Computed values

formula & space group & theory & result \\
\hline
Cl6Hg2NaU & Fm-3m & r²SCAN+U & sizes of spin moments (with spin-orbit coupling, U) 1.04 μB; net spin moment (with spin-orbit coupling) 0.93 μB per formula unit \\
KFeUSe$_{3}$ & Cmcm & r²SCAN+rVV10 & sizes of spin moments (with spin-orbit coupling, Fe) 3.05 μB; sizes of spin moments (with spin-orbit coupling, U) 2.03 μB; net spin moment (with spin-orbit coupling) 1.10 μB per formula unit \\
RhPd14Sb & Amm2 & DFT (r2SCAN) & sizes of spin moments (with spin-orbit coupling, Rh) 0.80 μB; net spin moment (with spin-orbit coupling) 3.80 μB per formula unit \\
Cs$_{3}$Cu$_{2}$NpBr$_{9}$ & C2/m & r²SCAN+rVV10 & sizes of spin moments (with spin-orbit coupling, Cu) 0.13 μB; net spin moment (with spin-orbit coupling) 0.06 μB per formula unit \\
Li6TlIrO6 & R-3m & DFT (r2SCAN) & sizes of spin moments (with spin-orbit coupling, Ir) 0.76 μB; sizes of spin moments (with spin-orbit coupling, O) 0.09 μB \\
Li$_{2}$Sc$_{2}$PaSe$_{6}$ & C2/m & DFT (r2SCAN) & sizes of spin moments (with spin-orbit coupling, Pa) 0.85 μB; net spin moment (with spin-orbit coupling) 0.93 μB per formula unit \\
Cs$_{2}$PuB$_{2}$O$_{7}$ & C2/c & DFT (r2SCAN) & sizes of spin moments (with spin-orbit coupling, Pu) 1.59 μB; net spin moment (with spin-orbit coupling) 1.89 μB per formula unit \\
Na$_{2}$CdPuSe$_{4}$ & P2/m & r²SCAN+rVV10 & sizes of spin moments (with spin-orbit coupling, Pu) 3.94 μB \\